V₂ScN₂ (Immm)
functional: MACE-MPA-0 (machine-learned potential)
bulk modulus: 169 GPa